First-principles data

monoclinic Y$_2$TbK$_3$S$_6$ (C2/m, #12)
functional: r2SCAN+rVV10
mean Bader charge (K): 0.80 e
mean Bader charge (Tb): 1.96 e
mean Bader charge (Y): 2.04 e
mean Bader charge (S): -1.41 e

cubic PaGdRa$_2$O$_6$ (Fm-3m, #225)
functional: HSE06
calculated band gap: 5.35 eV

orthorhombic U$_2$Ra$_2$O$_7$ (Imma, #74)
functional: r2SCAN+U
sizes of spin moments (with spin-orbit coupling, U): 0.82 μB

tetragonal Ir$_6$FeV (P4/mmm, #123)
functional: r2SCAN
resistivity times mean free path along worst axis: 11.7 ×10⁻¹⁶ Ω m²

orthorhombic NiSr$_3$As$_2$ (Pnma, #62)
functional: r2SCAN+rVV10
volume: 26.4 Å³ per atom

monoclinic MoBa$_2$O$_3$F$_4$ (Cc, #9)
functional: r2SCAN
elastic constant (C44): 27.7 GPa
elastic constant (C55): 29.5 GPa
elastic constant (C66): 33.2 GPa
elastic constant (C15): -12.9 GPa
elastic constant (C25): 0.5 GPa
elastic constant (C35): -5.4 GPa

orthorhombic Pd$_2$RhMg$_4$ (Cmmm, #65)
functional: r2SCAN
mean Bader basin volume (Mg): 6.5 Å³
mean Bader basin volume (Rh): 32.3 Å³
mean Bader basin volume (Pd): 31.7 Å³

orthorhombic ZrHfSc$_{14}$ (Amm2, #38)
functional: r2SCAN
electrons per atom (filled shells, Sc 3d): 1.8
band centre from the Fermi level (filled shells, Sc 3d): -0.93 eV
electrons per atom (filled shells, Hf 5d): 3.2
band centre from the Fermi level (filled shells, Hf 5d): -1.01 eV
electrons per atom (filled shells, Zr 4d): 3.3
band centre from the Fermi level (filled shells, Zr 4d): -1.01 eV

monoclinic (H$_3$O)Cr(H$_5$O$_2$)F$_5$·2H$_2$O (Pc, #7)
functional: r2SCAN+U+rVV10
net magnetic moment: 0.00 μB per atom

tetragonal Zn$_4$Au$_3$La (P4/mmm, #123)
functional: r2SCAN
states at the Fermi level per eV per atom of its element (La 5d): 0.90
states at the Fermi level per eV per atom of its element (La 4f): 0.14
states at the Fermi level per eV per atom of its element (Au 5d): 0.058
states at the Fermi level per eV per atom of its element (Zn 3d): 0.006

cubic GaMg$_6$O$_8$ (Fm-3m, #225)
functional: r2SCAN
wavelength (dip in reflectance): 570 nm
reflectance (dip in reflectance): 2 %

monoclinic PdCoTa (C2/m, #12)
functional: r2SCAN
sizes of spin moments (with spin-orbit coupling, Co): 1.54 μB